When SrMn<sub>4</sub>O<sub>8</sub> (C2/m) (temperature: 300 K) is calculated with r²SCAN+U, the a-axis phonon thermal conductivity κ<sub>ph</sub> is 9.4 W/(m K), the b-axis lattice thermal conductivity is 19 W/(m K) and the c-axis lattice thermal conductivity is 6.6 W/(m K).
We ran r²SCAN on BeP<sub>2</sub>O<sub>6</sub> (P2<sub>1</sub>/c) (temperature: 600 K) and found that its lattice component of thermal conductivity (κ<sub>l</sub>) is 2.5 W/(m K), its isotope-pure lattice thermal conductivity (LTC) is 2.5 W/(m K), its lattice thermal conductivity at a grain size of 100 nm is 2.3 W/(m K), its thermal diffusivity due to phonons is 0.84 mm²/s, its ρc_v is 2.93 MJ/(m³ K) and its anharmonic phonon line width in % of frequency (heat-capacity-weighted average) is 4.3.